Simulation summary

Crystal & Space group & Case & Theory & A$_{iso}$(¹³C) [MHz] & ¹³C anisotropic hyperfine parameter b (A∥ = a + 2b) [MHz] & Site spin magnetisation (Voronoi-cell integration) [electrons] & s-orbital spin population in the atom's PAW sphere [electrons] & Integrated p spin density inside the atomic PAW sphere [electrons] \\
\hline
4H-SiC & P63mc & P on C's site next to Sc on Si's site, 4H polytype, charge +1, spin 1/2, on the quasi-cubic site of C and the quasi-cubic site of Si, about Cs symmetry, nucleus: C with 3 Si at 1.86 to 1.91 Å and 1 Sc at 2.14 Å, with the most spin & HSE06 hybrid DFT & 65.2 & 54.7 & 0.578 & 0.019 & 0.310 \\